DFT results

formula; space group; case; method; calculated lowest direct bandgap [eV]
InAl5P6; No. 156; -; r²SCAN; 2.476
Sr2TiSnO6; No. 87; at p = 6 GPa; HSE; 4.775
CdZnGe2O6; No. 146; -; LDA (VWN); 2.026
In2GaP3; No. 44; under +3.38% shear between [010] and [100]; GW (G0W0@PBE); 1.489